| crystal | space group | method | result |
|---|---|---|---|
| KNaSr3Ir8Si8 | I4mm | r2SCAN+rVV10 | D_calc 8.83 g cm⁻³; energy above the lowest-energy combination of other phases 21 meV atom⁻¹; atomisation energy per atom 5.91 eV per atom; N(EF) 0.29 per eV per atom |
| Ti6PdAu | Pm-3 | DFT-r2SCAN | E_f -0.36 eV per atom |